When HfO2:Zr (2 nm, uncomplexed Zr) on SiO2 (1.4 nm) is calculated with hybrid DFT (HSE06), the binding energy is 0.000 eV.